DFT results

compound & symmetry & system & theory & isotropic ¹¹B hyperfine coupling constant [MHz] & axial part b of the boron-11 hyperfine tensor (where A∥ = a + 2b) [MHz] & e²qQ/h for ¹¹B [MHz] & ∫(ρ↑ − ρ↓) dV over the atom's Voronoi cell [electrons] \\
\hline
BN & F-43m & Be on B's site next to a vacancy of N, charge -1, spin 1/2, about Cs symmetry, nucleus: B with 4 N at 1.54 to 1.57 Å, 2.48 Å from the atom with the most spin, mean of 2 alike & DD-PBE0 on HSE06 geometries & 18.2 & 1.80 & -0.26 & 0.018 \\